When LaTiSi2O7 [C2] is calculated with r2SCAN+U, the electron effective mass m_e* at 14° from c is 11 mₑ, the effective mass of electrons at an angle of 14° to the normal of the (100) plane is 15 mₑ and the electron effective mass along b is 24 mₑ.

We ran r2SCAN+rVV10 on I4 Na1 Pa1 [C2/m] and found that its electron effective mass along b is 1.2 mₑ, its electron m* at 12° relative to the a–b plane normal is 6.3 mₑ and its m_e* at 12° from a is 11 mₑ.

When alpha-Na2S2 [P-62m] is calculated with DFT (r2SCAN), the electron effective mass in the ab plane is 3.1 mₑ and the m_e*[001] is 0.15 mₑ.

When TbBr3 [P63/mmc] is calculated with r2SCAN+rVV10, the electron effective mass in the ab plane is 1.5 mₑ and the m_e*[001] is 0.39 mₑ.

When Cl1 Cs5 I4 [Immm] is calculated with r2SCAN+rVV10, the electron effective mass along b is 0.37 mₑ, the m_e*[001] is 0.38 mₑ and the electron effective mass along a is 0.39 mₑ.

We ran DFT (r2SCAN) on Ac1 Br1 N2 Pu1 [P21/m] and found that its electron effective mass along b is 6.8 mₑ and its m_e*[001] is 14 mₑ.

We ran r2SCAN+rVV10 on C14H16N2O4 [Pc] and found that its electron effective mass along a is 2.2 mₑ and its electron effective mass along b is 13 mₑ.

We ran DFT (r2SCAN) on Sm3BiO3 [C2/m] and found that its electron effective mass along b is 1.2 mₑ, its electron m* at 19° relative to the a–b plane normal is 1.2 mₑ and its m_e* at 19° from a is 4.2 mₑ.

When C12H14AgN7O3 [C2/c] is calculated with r2SCAN+rVV10, the m_e* at 8° from a is 12 mₑ, the electron m* at 8° relative to the a–b plane normal is 16 mₑ and the electron effective mass along b is 37 mₑ.

When O1 Rb2 S2 Si1 [C2/m] is calculated with r2SCAN+rVV10, the m_e* at 7° from a is 0.34 mₑ, the electron m* at 7° relative to the a–b plane normal is 0.39 mₑ and the electron effective mass along b is 0.49 mₑ.

When Sr2AgPuO6 [C2/m] is calculated with DFT (r2SCAN), the electron effective mass m_e* at 13° from c is 4.7 mₑ, the effective mass of electrons at an angle of 13° to the normal of the (100) plane is 8.8 mₑ and the electron effective mass along b is 9.0 mₑ.

When B1 Br17 Cs4 Zr6 [P-421m] is calculated with r2SCAN+rVV10, the m_e*[001] is 9.1 mₑ.

We ran r2SCAN+rVV10 on Ag2 Cl8 Pu1 Sr1 [P-1] and found that its effective mass m_n* for electrons 6° away from [111] is 33 mₑ.

We ran r2SCAN+U on In1 Mo2 O8 Sc1 [P-3m1] and found that its electron effective mass in the ab plane is 1.0 mₑ and its m_e*[001] is 22 mₑ.

When Co1 Ho1 O3 [Pnma] is calculated with r2SCAN+U, the m_e*[001] is 0.96 mₑ, the electron effective mass along a is 0.97 mₑ and the electron effective mass along b is 13 mₑ.

When Sr2GaCmO5 [Fmmm] is calculated with DFT (r2SCAN), the m_e*[001] is 0.42 mₑ, the electron effective mass along b is 0.51 mₑ and the electron effective mass along a is 0.54 mₑ.

We ran DFT (r2SCAN) on Ga1 Li3 O5 Si1 [Pna21] and found that its electron effective mass along a is 0.53 mₑ, its m_e*[001] is 0.54 mₑ and its electron effective mass along b is 0.74 mₑ.

When As2 Ba1 Ca1 Li2 [P-3m1] is calculated with DFT (r2SCAN), the electron effective mass in the ab plane is 0.37 mₑ and the m_e*[001] is 1.5 mₑ.

We ran DFT (r2SCAN) on Ag2 Ni1 S4 V1 [P-42m] and found that its electron effective mass in the ab plane is 20 mₑ and its m_e*[001] is 2.8 mₑ.

We ran r2SCAN+U on Mo1 O4 Sr2 [Pbca] and found that its electron effective mass along b is 1.6 mₑ, its m_e*[001] is 5.0 mₑ and its electron effective mass along a is 5.0 mₑ.

When As2 Rb3 Sc1 [Ibam] is calculated with r2SCAN+rVV10, the electron effective mass along a is 0.40 mₑ, the electron effective mass along b is 0.48 mₑ and the m_e*[001] is 0.50 mₑ.

When C18H8BrClF2O3 [P-1] is calculated with r2SCAN+rVV10, the m_e* at 3° from a is 0.72 mₑ and the m_e* at 6° from the (010) plane normal is 3.7 mₑ.

When CaGe2O5 [Pbam] is calculated with DFT (r2SCAN), the electron effective mass along b is 0.32 mₑ, the m_e*[001] is 0.33 mₑ and the electron effective mass along a is 0.37 mₑ.

We ran DFT (r2SCAN) on Au2 O16 S4 Y1 [C2/m] and found that its electron effective mass along b is 2.7 mₑ and its electron effective mass m_e* at 3° from c is 8.1 mₑ.